Simulation summary

YCu8Al4 [I4/mmm, no. 139] by DFT (r2SCAN) → wavelength of the dip in R(λ) 450 nm, R at the reflectance dip 49 %
Nb3WMo4 [P4/mmm, no. 123] by DFT (r2SCAN) → wavelength of the dip in R(λ) 550 nm, R at the reflectance dip 53 %
Sr3Pt2Sn7 [Cmmm, no. 65] by DFT (r2SCAN) → wavelength of the dip in R(λ) 450 nm, R at the reflectance dip 45 %
TiCu2Al3 [Cmmm, no. 65] by DFT (r2SCAN) → wavelength of the dip in R(λ) 570 nm, R at the reflectance dip 48 %
MgPdAgGe [F-43m, no. 216] by DFT (r2SCAN) → wavelength of the dip in R(λ) 710 nm, R at the reflectance dip 35 %
YSc2Ga4 [I4/mmm] by DFT (r2SCAN) → wavelength of the dip in R(λ) 400 nm, R at the reflectance dip 42 %
Ba3Ag2Bi4 [C2/m, no. 12] by r²SCAN+rVV10 → wavelength of the dip in R(λ) 700 nm, R at the reflectance dip 41 %
Au6Zn5Al [C2/m, no. 12] by DFT (r2SCAN) → wavelength of the dip in R(λ) 580 nm, R at the reflectance dip 69 %
YScGe2 [Pmc2_1, no. 26] by DFT (r2SCAN) → wavelength of the dip in R(λ) 650 nm, R at the reflectance dip 41 %
LaNi5In7 [Imm2, no. 44] by DFT (r2SCAN) → wavelength of the dip in R(λ) 600 nm, R at the reflectance dip 50 %
SrMg4Ni [Pmma, no. 51] by DFT (r2SCAN) → wavelength of the dip in R(λ) 740 nm, R at the reflectance dip 61 %
ScAsTe [P4/nmm, no. 129] by DFT (r2SCAN) → wavelength of the dip in R(λ) 690 nm, R at the reflectance dip 38 %
Sr2Ca3Rh2 [C2/m, no. 12] by DFT (r2SCAN) → wavelength of the dip in R(λ) 490 nm, R at the reflectance dip 48 %
YPtP [P6_3/mmc, no. 194] by DFT (r2SCAN) → wavelength of the dip in R(λ) 390 nm, R at the reflectance dip 29 %
LaIrSi-type BaPtAs by r²SCAN+rVV10 → wavelength of the dip in R(λ) 510 nm, R at the reflectance dip 38 %
Sr2Au3Al6 [P-62m, no. 189] by DFT (r2SCAN) → wavelength of the dip in R(λ) 530 nm, R at the reflectance dip 49 %